Formula; Space group; Case; Method; Remark; Result
wurtzite AlN; -; Al self-interstitial (Alᵢ), charge +1, atom: N with 5 Al at 1.91 to 2.13 Å, 1.9 Å from the defect; DFT (r2SCAN); -; "N Bader charge q (ground state) -2.46 e; Δq_Bader(N) relative to the pristine bulk -0.06 e"
Ir(111)-(2×2) with 0.25 ML of O in fcc sites; -; "N atom (bonded to 2 C and Si; one of 3 alike) of intact adsorbed SiH(NMe2)3, 0.98 nm⁻² coverage"; r²SCAN on r²SCAN+rVV10 geometries; at best metastable, as a reacted form is lower; "ground-state QTAIM charge of N -1.57 e; Bader charge on N in the core-hole state, including the charge of the hole -1.34 e; gain in QTAIM electron population of the adsorbate due to the core hole (exaggerates the charge transfer) 0.43"
β-Si₃N₄; -; C-for-Si substitution complexed with a C-for-Si substitution (C_Si–C_Si), charge -2, atom: N with 2 Si at 1.62 Å, 2.7 Å from the defect; DFT (r2SCAN); -; "N Bader charge q (ground state) -2.22 e; Δq_Bader(N) relative to the pristine bulk 0.09 e"
(2×2)-O_hcp/Ru(0001) at θ_O = 0.25; -; N atom (bonded to N) of intact adsorbed N2, 0.99 nm⁻² coverage; r²SCAN on r²SCAN+rVV10 geometries; -; "ground-state QTAIM charge of N 0.31 e; Bader charge on N in the core-hole state, including the charge of the hole -0.61 e; gain in QTAIM electron population of the adsorbate due to the core hole (exaggerates the charge transfer) 0.99"
pristine (1̄11) facet of m-HfO₂; -; "N atom (bonded to 2 H and N, and to Hf of the surface; donating an H bond to O) of intact adsorbed N2H4, 0.76 nm⁻² coverage"; r²SCAN on r²SCAN+rVV10 geometries; -; "ground-state QTAIM charge of N -0.88 e; Bader charge on N in the core-hole state, including the charge of the hole -0.97 e; gain in QTAIM electron population of the adsorbate due to the core hole (exaggerates the charge transfer) 0.24"
α-cristobalite SiO2(101) with 4.9 single silanols per nm²; -; "N atom (in C6H20HfN3O3Sn; bonded to 2 C and Hf; one of 2 alike) of the adsorbed product of the step Sn-O-H* + Hf(NMe2)4 → Sn-O-Hf(NMe2)3* + HNMe2 (earlier: SnCl4 binds at O-H and loses Cl as HCl, then H2O replaces the grafted group's Cl with OH, releasing HCl (three times)), coverage 0.61 per nm²"; r²SCAN on r²SCAN+rVV10 geometries; the product may have lower forms; "ground-state QTAIM charge of N -1.30 e; Bader charge on N in the core-hole state, including the charge of the hole -1.20 e; gain in QTAIM electron population of the adsorbate due to the core hole (exaggerates the charge transfer) 0.08; full span of initial-state N 1s XPS shifts within the set of like atoms (highest − lowest) 0.21 eV"
am-Al₂O₃ with a surface OH concentration of 7.2 per nm²; -; "N atom (bonded to H, N and C; donating an H bond to O) of intact adsorbed benzotriazole, 0.90 nm⁻² coverage"; r²SCAN on r²SCAN+rVV10 geometries; "one small patch, and a learned potential made the glass; the surface is metastable, as it has a lower form"; "ground-state QTAIM charge of N -0.85 e; Bader charge on N in the core-hole state, including the charge of the hole -0.92 e; gain in QTAIM electron population of the adsorbate due to the core hole (exaggerates the charge transfer) 0.15"
clean CoSi₂(111) with the surface stacking sequence Si/Co/Si; -; "N atom (in N2; bonded to N, and to Co of the surface) of reacted N2O (split into N2 (on Co) and O (on Si)), 0.91 nm⁻² coverage"; r²SCAN on r²SCAN+rVV10 geometries; other products may be lower; "ground-state QTAIM charge of N -0.51 e; Bader charge on N in the core-hole state, including the charge of the hole -0.80 e; gain in QTAIM electron population of the adsorbate due to the core hole (exaggerates the charge transfer) 0.92"
clean (100) surface of TiN; -; N atom (bonded to N, and to Ti of the surface) of intact adsorbed N2O, 0.86 nm⁻² coverage; r²SCAN on r²SCAN+rVV10 geometries; at best metastable, as a reacted form is lower; "ground-state QTAIM charge of N -0.27 e; Bader charge on N in the core-hole state, including the charge of the hole -0.69 e; gain in QTAIM electron population of the adsorbate due to the core hole (exaggerates the charge transfer) 0.87"
wurtzite GaN; P6₃mc; Mg-for-Ga substitution complexed with a H interstitial defect (Mg_Ga–Hᵢ), in the q = 0 charge state; DFT (r2SCAN); -; "q_Bader(N) for one atom 0.6 Å from the defect center -1.64 e; mean Bader charge on 3 Ga atoms at 2.2 Å from the defect centre 1.60 e; mean Bader charge on 3 N atoms at 3.0 Å from the defect centre -1.73 e; mean Bader charge on 4 N atoms at 3.4 Å from the defect centre -1.62 e; mean Bader charge on 3 Ga atoms at 4.0 Å from the defect centre 1.61 e; q_Bader(Ga) for one atom 4.6 Å from the defect center 1.61 e"
am-InGaZnO₄ with a surface OH concentration of 6.9 per nm²; -; "N atom (bonded to 2 C and Ta; accepting an H bond from O; one of 2 alike) of intact adsorbed Ta(NMe2)5, 0.86 nm⁻² coverage"; r²SCAN on r²SCAN+rVV10 geometries; "one small patch, and a learned potential made the glass; the surface is metastable, as it has a lower form; at best metastable, as a reacted form is lower"; "ground-state QTAIM charge of N -1.24 e; Bader charge on N in the core-hole state, including the charge of the hole -1.17 e; gain in QTAIM electron population of the adsorbate due to the core hole (exaggerates the charge transfer) 0.13; full span of initial-state N 1s XPS shifts within the set of like atoms (highest − lowest) 0.07 eV"
adsorbate-free Cu(111); -; N atom (bonded to C) of intact adsorbed CN, 1.14 nm⁻² coverage; r²SCAN on r²SCAN+rVV10 geometries; -; "ground-state QTAIM charge of N -1.13 e; Bader charge on N in the core-hole state, including the charge of the hole -1.10 e; gain in QTAIM electron population of the adsorbate due to the core hole (exaggerates the charge transfer) 0.76"
an extra N atom in amorphous Ta2N; -; in one cell, at the most stable site, with nearby atoms Ta 2.08, Ta 2.09, Ta 2.10, Ta 2.18, Ta 2.28 Å away; DFT (r2SCAN); a learned potential made the glass; "Bader effective charge of N -1.67 e; approximate partial molar volume of nitrogen (per atom) 5.1 Å3; largest displacement magnitude among host atoms (on Ta) 0.28 angstrom"
amorphous HfO2 between TiN(001) electrodes; -; "N atom (bonded to 5 Ti at 2.05 to 2.14 Å; in the electrode's outer plane) in a stack"; DFT (r2SCAN); "one small model of the interface; the stack has a lower, rebuilt form"; ground-state QTAIM charge of N -1.70 e
2H-WSe₂; -; Cl-for-Se substitution complexed with a N-for-Se substitution (Cl_Se–N_Se), 2H polytype, at the measured lattice, charge 0, atom: N with 3 W at 2.00 Å, part of the defect; DFT (r2SCAN); -; N Bader charge q (ground state) -1.27 e